Simulation summary

## intermetallic SrInBi2 (P4/mmm), neutral vacant Bi site (Va_Bi), cell size N_atoms = 32
GGA-PBEsol results
electronic density of states near the Fermi level (within about 0.4 eV): 0.468 states/eV per atom

## Li2MgTiO4 (I-4m2), (100) surface, 8.1 Å film
HSE results
calculated E_gap: 4.9 eV

## NbCl3Br (C2/m), neutral interstitial Cu (Cu_i), cell size N_atoms = 30
r2SCAN+D3(BJ) results
M_tot per cell: 1 Bohr magnetons
maximum local spin moment: 0.330 Bohr magnetons

## HfTiAsP (P-3m1)
GGA-PBEsol results
electronic density of states near the Fermi level (within about 0.4 eV): 0.321 states/eV per atom

## strontium iridium cobalt oxide SrIrCoO6 (P312), neutral O interstitial (O_i), cell size N_atoms = 27
GGA-PBEsol results
electronic density of states near the Fermi level (within about 0.4 eV): 0.688 states/eV per atom
spin polarization near the Fermi level: 0.91 %
M_tot per cell: 1.603 Bohr magnetons
maximum local spin moment: 0.268 Bohr magnetons

## HfGe2BiO8, (100)-oriented film, ≈10-Å-thick layer
GGA-PBEsol results
work function φ: 6.8 eV

## ScTlTe2 (R-3m)
GGA-PBEsol results
calculated HOMO-LUMO gap: 0.000 eV

## LaY2Li2Ag (I4mm)
r²SCAN results
ρ: 4.646 g/cm^3
mean NN distance: 3.180 Å
lattice constant a: 5.224 Å
c-axis length: 22.97 Å
average distance d_avg from Ag to the 13 nearest atoms: 3.382 Å
average distance d_avg from Li to the 13 nearest atoms: 3.422 Å

## VIr5 (Cmmm), (100) surface, 7.6 Å film
HSE results
work function φ: 5.3 eV

## vanadium manganese bromide V2MnBr6 (C2/m), two-dimensional crystal, N = 2 layers
DFT-LDA results
remark: not the ground state
maximum local spin moment: 4.592 Bohr magnetons

## intermetallic SrLa3Al8 (Cm), neutral vacant La site (Va_La) (next to 12 Al, 1 La and 3 Sr), cell size N_atoms = 36
r²SCAN results
electronic density of states near the Fermi level (within about 0.4 eV): 0.513 states/eV per atom

## In2NAs (110) surface (Pmc21), 16.9 Å thick layer
HSE results
calculated E_gap: 0.6 eV